Calculated properties

crystal  system  theory  remark  result
orthorhombic (Pca2_1) Hf0.5Zr0.5O2(001) ferroelectric capacitor with Mo(110) electrodes at zero bias  N = 8 cation planes, ordered solid solution, bcc Mo coherently strained to the film, abrupt single-domain slab, polarization measured from cubic Fm-3m fluorite, P along bottom→top, one H atom inserted between cation planes 7 and 8 from the bottom, one H per 79 Å² in-plane, neutral cell, planes indexed from the interface the polarization points away from  r2SCAN+rVV10  not checked against measurements  DOS at the Fermi level in cation layer 1 0.095 per eV per cation; DOS at the Fermi level in cation layer 2 0.0052 per eV per cation; DOS at the Fermi level in cation layer 3 0.00027 per eV per cation; DOS at the Fermi level in cation layer 4 2.3e-05 per eV per cation; DOS at the Fermi level in cation layer 5 4.4e-05 per eV per cation; DOS at the Fermi level in cation layer 6 0.00061 per eV per cation
orthorhombic (Pca2_1) ZrO2(111) ferroelectric capacitor with Ru(0001) electrodes at zero bias  6 cation planes thick, hcp Ru strained to fit the film, abrupt single-domain model, polarization counted from cubic fluorite, polarized from bottom to top, with one O vacancy just above cation plane 1 from the bottom (by its place in the cubic fluorite), on a site that is threefold in the bulk, one per 46 Å², neutral cell, planes counted from the interface that the polarization points away from  r2SCAN+rVV10  not checked against measurements; the vacancy moved to another sort of site, and these values are for that one  DOS at the Fermi level in cation layer 1 0.11 per eV per cation; DOS at the Fermi level in cation layer 2 0.0059 per eV per cation; DOS at the Fermi level in cation layer 3 0.00031 per eV per cation; DOS at the Fermi level in cation layer 4 0.00035 per eV per cation; DOS at the Fermi level in cation layer 5 0.0059 per eV per cation; DOS at the Fermi level in cation layer 6 0.12 per eV per cation
short-circuited TiN(111)/Pca2_1-ZrO2(001)/TiN(111) heterostructure with each electrode terminated by its Ti plane  8 cation planes thick, rock-salt TiN strained to fit the film, abrupt single-domain model, polarization counted from cubic fluorite, with 1/2 O added and 1/2 H added for each outermost cation at its top interface, polarized away from the top interface, planes counted from the interface that the polarization points away from  r2SCAN+rVV10  not checked against measurements  DOS at the Fermi level in cation layer 1 0.049 per eV per cation; DOS at the Fermi level in cation layer 2 0.0058 per eV per cation; DOS at the Fermi level in cation layer 3 0.00083 per eV per cation; DOS at the Fermi level in cation layer 4 0.0014 per eV per cation; DOS at the Fermi level in cation layer 5 0.0064 per eV per cation; DOS at the Fermi level in cation layer 6 0.065 per eV per cation
a shorted capacitor of wurtzite AlN (0001) between RhAl(110) electrodes  8 cation planes thick, CsCl-type RhAl strained to fit the film, abrupt single-domain model, polarized from bottom to top, with one N vacancy in the outermost layer at the bottom interface, one per 83 Å², neutral cell, planes counted from the interface that the polarization points away from  r2SCAN+rVV10  not checked against measurements; the electrode is strained by up to 6.4%; an electrode reconstructed  DOS at the Fermi level in cation layer 1 0.0073 per eV per cation; DOS at the Fermi level in cation layer 2 0.00092 per eV per cation; DOS at the Fermi level in cation layer 3 8.6e-05 per eV per cation; DOS at the Fermi level in cation layer 4 1.4e-05 per eV per cation; DOS at the Fermi level in cation layer 5 4.1e-05 per eV per cation; DOS at the Fermi level in cation layer 6 0.00030 per eV per cation
wurtzite-phase AlN(0001) layer between two aluminum (111) contacts held at the same potential  8 cation planes thick, fcc Al strained to fit the film, abrupt single-domain model, polarized from bottom to top, with one N vacancy in the outermost layer at the top interface, one per 58 Å², neutral cell, planes counted from the interface that the polarization points away from  r2SCAN+rVV10  not checked against measurements; an electrode reconstructed  DOS at the Fermi level in cation layer 1 0.0035 per eV per cation; DOS at the Fermi level in cation layer 2 0.00033 per eV per cation; DOS at the Fermi level in cation layer 3 3.4e-05 per eV per cation; DOS at the Fermi level in cation layer 4 1.5e-05 per eV per cation; DOS at the Fermi level in cation layer 5 7.9e-05 per eV per cation; DOS at the Fermi level in cation layer 6 0.00085 per eV per cation
wurtzite Al0.75Y0.25N(0001) film sandwiched between Hf-terminated HfN(111) electrodes under short-circuit conditions  monodomain layer 8 cation planes thick, lower-fraction cation ordered into zigzag chains, abrupt junctions, B1-phase HfN strained to be commensurate with the layer, plane index rising toward the interface P points to  r2SCAN+rVV10  not checked against measurements  DOS at the Fermi level in cation layer 1 0.053 per eV per cation; DOS at the Fermi level in cation layer 2 0.0037 per eV per cation; DOS at the Fermi level in cation layer 3 0.00069 per eV per cation; DOS at the Fermi level in cation layer 4 8.2e-05 per eV per cation; DOS at the Fermi level in cation layer 5 0.00010 per eV per cation; DOS at the Fermi level in cation layer 6 0.00093 per eV per cation
short-circuited RuO2(110)/P4mm-BaTiO3(001)/RuO2(110) heterostructure with O-terminated RuO2 at both interfaces  11 cation planes thick, ending in TiO2, rutile RuO2 strained to fit the film, abrupt single-domain model, polarity named as it started, planes counted from the interface that the polarization points away from  r2SCAN+rVV10  not checked against measurements; the film didn't stay uniform, so its phase and any polarization are only the starting ones  DOS at the Fermi level in cation layer 1 0.077 per eV per cation; DOS at the Fermi level in cation layer 2 0.0016 per eV per cation; DOS at the Fermi level in cation layer 3 0.0016 per eV per cation; DOS at the Fermi level in cation layer 4 3.6e-05 per eV per cation; DOS at the Fermi level in cation layer 5 0.00011 per eV per cation; DOS at the Fermi level in cation layer 6 1.6e-06 per eV per cation
a shorted capacitor of wurtzite Ga0.67Sc0.33N (0001) between Ir(111) electrodes  8 cation planes thick, ordered alloy with zigzag chains of the rarer cation, fcc Ir strained to fit the film, abrupt single-domain model, planes counted from the interface that the polarization points away from  r2SCAN+rVV10  not checked against measurements  DOS at the Fermi level in cation layer 1 0.056 per eV per cation; DOS at the Fermi level in cation layer 2 0.0049 per eV per cation; DOS at the Fermi level in cation layer 3 0.00069 per eV per cation; DOS at the Fermi level in cation layer 4 0.00013 per eV per cation; DOS at the Fermi level in cation layer 5 0.00032 per eV per cation; DOS at the Fermi level in cation layer 6 0.0021 per eV per cation
a shorted capacitor of tetragonal (P4mm) PbTiO3 (001) between Ir(001) electrodes  16 cation planes thick, ending in TiO2 below and PbO above, fcc Ir strained to fit the film, abrupt single-domain model, polarized toward the top interface, planes counted from the interface that the polarization points away from  r2SCAN+rVV10  not checked against measurements  DOS at the Fermi level in cation layer 1 0.095 per eV per cation; DOS at the Fermi level in cation layer 2 0.0031 per eV per cation; DOS at the Fermi level in cation layer 3 0.0013 per eV per cation; DOS at the Fermi level in cation layer 4 0.00012 per eV per cation; DOS at the Fermi level in cation layer 5 3.8e-05 per eV per cation; DOS at the Fermi level in cation layer 6 6.3e-06 per eV per cation
orthorhombic (Pca2_1) Hf0.5Zr0.5O2(111) ferroelectric capacitor with Ru(0001) electrodes at zero bias  6 cation planes thick, ordered alloy, hcp Ru strained to fit the film, abrupt single-domain model, polarization counted from cubic fluorite, polarized from bottom to top, with one added O atom just above cation plane 4 from the bottom (by its place in the cubic fluorite), one per 45 Å², neutral cell, planes counted from the interface that the polarization points away from  r2SCAN+rVV10  not checked against measurements; the added atom left the layer that it was put in  DOS at the Fermi level in cation layer 1 0.080 per eV per cation; DOS at the Fermi level in cation layer 2 0.0047 per eV per cation; DOS at the Fermi level in cation layer 3 0.00021 per eV per cation; DOS at the Fermi level in cation layer 4 0.00024 per eV per cation; DOS at the Fermi level in cation layer 5 0.0033 per eV per cation; DOS at the Fermi level in cation layer 6 0.078 per eV per cation
shorted capacitor with O-ended RuO2(100) electrodes on both sides of monoclinic (P21/c) Hf0.5Zr0.5O2 (001)  8 cation planes thick, ordered alloy, clamped to the polar phase's lattice, twofold axis a along the polar phase's long axis, rutile RuO2 strained to fit the film, abrupt single-domain model, planes counted from an interface, mean of both sides  r2SCAN+rVV10  not checked against measurements  DOS at the Fermi level in cation layer 1 0.038 per eV per cation; DOS at the Fermi level in cation layer 2 0.0016 per eV per cation; DOS at the Fermi level in cation layer 3 0.00018 per eV per cation; DOS at the Fermi level in cation layer 4 1.2e-05 per eV per cation
wurtzite AlN(0001) sandwiched between short-circuited Ru(0001) electrodes  8 cation planes thick, hcp Ru strained to fit the film, abrupt single-domain model, with 1/3 H added for each outermost cation at its top interface, polarized toward the top interface, planes counted from the interface that the polarization points away from  r2SCAN+rVV10  not checked against measurements  DOS at the Fermi level in cation layer 1 0.0066 per eV per cation; DOS at the Fermi level in cation layer 2 0.00058 per eV per cation; DOS at the Fermi level in cation layer 3 5.9e-05 per eV per cation; DOS at the Fermi level in cation layer 4 1.7e-05 per eV per cation; DOS at the Fermi level in cation layer 5 3.8e-05 per eV per cation; DOS at the Fermi level in cation layer 6 0.00059 per eV per cation
a shorted capacitor of wurtzite Al0.67Sc0.33N (0001) between Mo(110) electrodes  8 cation planes thick, ordered alloy with zigzag chains of the rarer cation, bcc Mo strained to fit the film, single domain, with 1/3 O added for each outermost cation at its top interface, polarized away from the top interface, planes counted from the interface that the polarization points away from  r2SCAN+rVV10  not checked against measurements; an interface reacted  DOS at the Fermi level in cation layer 1 0.026 per eV per cation; DOS at the Fermi level in cation layer 2 0.0027 per eV per cation; DOS at the Fermi level in cation layer 3 0.00029 per eV per cation; DOS at the Fermi level in cation layer 4 7.5e-05 per eV per cation; DOS at the Fermi level in cation layer 5 0.00027 per eV per cation; DOS at the Fermi level in cation layer 6 0.0014 per eV per cation
short-circuited TiN(111)/Pca2_1-Hf0.5Zr0.5O2(001)/TiN(111) heterostructure with each electrode terminated by its Ti plane  8 cation planes thick, ordered alloy, rock-salt TiN strained to fit the film, abrupt single-domain model, polarization counted from cubic fluorite, with 1/2 O removed and 1/2 F added for each outermost cation at its top interface, polarized away from the top interface, planes counted from the interface that the polarization points away from  r2SCAN+rVV10  not checked against measurements; the film became distorted at an interface  DOS at the Fermi level in cation layer 1 0.19 per eV per cation; DOS at the Fermi level in cation layer 2 0.016 per eV per cation; DOS at the Fermi level in cation layer 3 0.0012 per eV per cation; DOS at the Fermi level in cation layer 4 0.00026 per eV per cation; DOS at the Fermi level in cation layer 5 0.0012 per eV per cation; DOS at the Fermi level in cation layer 6 0.015 per eV per cation
shorted metal/ferroelectric/metal capacitor with a tetragonal BaTiO3 (001) film (space group P4mm) between a SrO-ended SrRuO3(001) bottom contact and a Pt(001) top contact  17 cation planes thick, ending in TiO2, cubic perovskite SrRuO3 and fcc Pt strained to fit the film, abrupt single-domain model, polarized away from the top interface, reached by spontaneous reversal from the opposite polarity, planes counted from the interface that the polarization points away from  r2SCAN+rVV10  not checked against measurements  DOS at the Fermi level in cation layer 1 0.093 per eV per cation; DOS at the Fermi level in cation layer 2 0.0086 per eV per cation; DOS at the Fermi level in cation layer 3 0.0075 per eV per cation; DOS at the Fermi level in cation layer 4 0.00019 per eV per cation; DOS at the Fermi level in cation layer 5 0.00038 per eV per cation; DOS at the Fermi level in cation layer 6 5.4e-06 per eV per cation
a shorted capacitor of polar (Pca21) HfO2 (001) between Mo(110) electrodes  8 cation planes thick, bcc Mo strained to fit the film, abrupt single-domain model, polarization counted from cubic fluorite, with 1/2 H added for each outermost cation at its top interface, polarized toward the top interface, planes counted from the interface that the polarization points away from  r2SCAN+rVV10  not checked against measurements  DOS at the Fermi level in cation layer 1 0.095 per eV per cation; DOS at the Fermi level in cation layer 2 0.0053 per eV per cation; DOS at the Fermi level in cation layer 3 0.00027 per eV per cation; DOS at the Fermi level in cation layer 4 1.9e-05 per eV per cation; DOS at the Fermi level in cation layer 5 4.5e-05 per eV per cation; DOS at the Fermi level in cation layer 6 0.00054 per eV per cation